{"formula": "Bi2Te3", "sg": "R-3m", "case": "sheet, 1 layer", "expt.": "Bi2Te3 (R-3m): ionisation energy = 5.3 eV (photoemission threshold)", "xc": "PBE0@PBE", "ionization potential [eV]": 6.02}
{"formula": "Ba2PbTiO6", "sg": "Cm", "xc": "DFT (PBE)", "lattice constant a [Å]": 8.298, "lattice constant b [Å]": 8.298, "lattice constant c [Å]": 4.366}
{"formula": "ZrGe (zirconium monogermanide)", "sg": "Fm-3m, #225", "case": "(001) slab, thickness t = 21.6 Å", "xc": "DFT (PBE)", "density of states within about 0.2 eV of the Fermi level [states/eV per atom]": 0.204}
{"formula": "HfAl3 (hafnium trialuminide)", "sg": "C2/m, #12", "case": "neutral vacant Al site (site 2 of 3), 32-atom supercell, Al-rich conditions", "xc": "r2SCAN meta-GGA", "defect formation energy [eV]": 1.91}
{"formula": "Sr2SnS4", "sg": "Ama2, #40", "case": "neutral vacant Sr site (7-fold site), 28-atom simulation cell, with respect to the elemental phases", "xc": "DFT-LDA", "remark": "doubtful: it includes the strain energy of another functional's geometry", "defect formation energy [eV]": 6.69}
{"formula": "Ba2ZrTiO6", "sg": "P4mm", "case": "neutral O vacancy (next to 2 Zr), 30-atom cell", "xc": "WC", "remark": "doubtful", "net spin moment of the cell [μB]": 0.462, "largest spin moment on one atom [μB]": 0.117}
{"formula": "HfTi2ZrS8", "sg": "P2/m, #10", "xc": "PBE+D3(BJ)", "density [g/cm³]": 4.327, "mean distance to the nearest neighbour [Å]": 2.451, "lattice constant a [Å]": 6.060, "lattice constant b [Å]": 3.500, "lattice constant c [Å]": 11.25, "β of the conventional cell [°]": 90.19}
{"formula": "BiSb3Te6", "case": "substitutional I on the Te site (site 2 of 6) in a sheet, 1 in every 12 substituted", "xc": "DFT (PBE)", "computed widest gap near the Fermi level [eV]": 0.592, "computed gap between filled and empty levels [eV]": 0.000}
{"formula": "Mn3ZnF8", "sg": "P2/m", "xc": "SevenNet-0 (machine-learned potential)", "volume [Å³ per atom]": 13.4}
{"formula": "CoFe", "sg": "Pm-3m, #221", "xc": "DFT (PBEsol)", "remark": "doubtful", "density of states within about 0.2 eV of the Fermi level [states/eV per atom]": 0.753, "mean Fermi velocity [10⁵ m/s]": 3.319}
{"formula": "ordered Ga0.5Al0.5P", "sg": "P3m1, #156", "case": "neutral vacant Al site (site 3 of 3), periodic cell with 36 atoms", "xc": "DFT (PBEsol)", "mean outward shift of the defect site's first shell of neighbours [Å]": -0.177, "largest shift of a host atom [Å]": 0.208}
{"formula": "Hf2Zr2WC5", "sg": "R-3m", "case": "N substituting for C (next to 6 Zr), 6.67% N", "xc": "DFT (PBEsol)", "remark": "doubtful: the cells may differ in a second way, such as a distortion that only some of them made, so their differences needn't come from the stated change", "density of states within about 0.4 eV of the Fermi level [states/eV per atom]": 0.226}
{"formula": "(010)-oriented TiW surface", "sg": "Cmmm, #65", "case": "thickness t = 11.4 Å", "xc": "DFT (PBEsol)", "remark": "doubtful: it includes the strain energy of another functional's geometry", "surface energy [J/m²]": 2.82}
{"formula": "CoPd", "case": "(100) thin film, approximately 8 Å thick, {110} in cubic notation", "xc": "DFT (PBEsol)", "work function [eV]": 4.60}
{"formula": "(111)-oriented L12 Au3Li surface", "case": "thickness t = 11.5 Å", "xc": "DFT (PBE)", "remark": "doubtful", "density of states within about 0.2 eV of the Fermi level [states/eV per atom]": 0.329}
{"formula": "Pt4SeS3Te4", "case": "sheet", "xc": "DFT (PBEsol)", "mean electron mass [electron masses]": 1.12}
{"formula": "ordered GaTe0.5Se0.5", "sg": "P3m1, #156", "case": "two-dimensional crystal, N = 4 layers", "xc": "HSE06@PBE", "remark": "doubtful", "ionization potential [eV]": 5.59}
{"formula": "ordered In0.25Ga0.75N", "sg": "P63mc, #186", "case": "neutral interstitial Ga, periodic cell with 48 atoms", "xc": "r2SCAN meta-GGA", "largest shift of a host atom [Å]": 1.201}
{"formula": "MgAu2TiGe2", "sg": "R3m, #160", "case": "substitutional P on the Ge site (10-fold site), 1 in every 8 substituted", "xc": "DFT-LDA", "remark": "doubtful: it includes the strain energy of another functional's geometry", "substitution energy [eV]": 0.67}
{"formula": "Ge2SSe", "sg": "Pmc21", "xc": "DFT-LDA", "mean electron mass [electron masses]": 0.24}
{"formula": "NaZnAs", "sg": "P4/nmm", "xc": "DFT (PBE)", "volume [Å³ per atom]": 20.9}
{"formula": "MgO", "sg": "Fm-3m", "case": "(001) surface, 6.4 Å film", "expt.": "MgO (rocksalt, Fm-3m): electron affinity = 0.85 eV (300 K)", "xc": "DFT (PBE)", "electron affinity [eV]": 1.81}
{"formula": "(100)-oriented t-zirconium dioxide surface", "case": "thickness t = 7.1 Å", "expt.": "ZrO2 (tetragonal, P42/nmc): smallest direct gap = 5.87 eV (film, nanostructure, 5 nm layers in Al2O3 nanolaminate, Al2O3 absorption subtracted, optical transmission and reflection)", "xc": "DFT (PBE)", "computed smallest direct gap [eV]": 3.483}
{"formula": "Hf", "sg": "Fm-3m", "case": "(110) surface, 4.7 Å film", "expt.": "Hf (P63/mmc): work function = 3.65 eV", "xc": "optB86b-vdW", "work function [eV]": 3.66}
{"formula": "D023 ZrAl3", "sg": "I4/mmm", "case": "Ta substituting for Zr, 25% Ta", "xc": "DFT (PBE)", "density of states within about 0.4 eV of the Fermi level [states/eV per atom]": 0.285}
{"formula": "Fe (iron)", "sg": "Fm-3m, #225", "case": "substitutional Cu atom, 1 in every 27 substituted", "xc": "DFT-LDA", "remark": "doubtful", "density of states within about 0.4 eV of the Fermi level [states/eV per atom]": 1.580}
{"formula": "InSbNi2O6", "sg": "R3, #146", "case": "substitutional Zn on the Ni site (site 1 of 2), 25% Zn-doped", "xc": "DFT (PBE)", "remark": "not the ground state", "net spin moment of the cell [μB]": 6, "largest spin moment on one atom [μB]": 1.579}
{"formula": "SiGe5N8", "sg": "Pm", "case": "neutral N vacancy (site 3 of 8), 28-atom cell", "xc": "DFT (PBE)", "computed gap between filled and empty levels [eV]": 0.000}
{"formula": "BaSi2 (barium disilicide)", "sg": "P6/mmm, #191", "case": "(11-20) slab, thickness t = 6.1 Å", "xc": "DFT (PBEsol)", "surface energy [J/m²]": 0.61}
{"formula": "ordered Ge0.25Si0.75", "sg": "Cm, #8", "xc": "r2SCAN meta-GGA", "computed widest gap near the Fermi level [eV]": 0.580, "computed gap between filled and empty levels [eV]": 0.580}
{"formula": "CuNiSeS", "sg": "P3m1, #156", "xc": "SevenNet-l3i5 (machine-learned potential)", "highest zone-centre vibration of the computed cell [cm⁻¹]": 333.2}
{"formula": "Rb2K2AlGa3H16", "sg": "Fmmm, #69", "xc": "DFT (PBEsol)", "energy of formation [eV per atom]": -0.06}